Task: estimate the r2SCAN+rVV10 result for the reaction Si(nPr)(OMe)3 → Si(nPr)(OMe)2* + OMe* (Si(nPr)(OMe)3 = trimethoxy(propyl)silane) on bare Mo(110) (1.12 nm² cell).
Answer: Si-O distance at the transition state (a bond that the reaction breaks) 2.57 Å, lower bound on the transition state's imaginary frequency 136 cm-1 and zero-point correction to the transition-state energy (relative to the separated reactants) -0.05 eV

Task: estimate the ωB97M-V//ωB97X-D3(BJ) result for the gas-phase dissociative ionization e⁻ + YCl2(SH) → YCl(SH) + Cl⁺ + 2 e⁻ (remark: not checked against measurements).
Answer: thermochemical threshold energy at 0 K 18.40 eV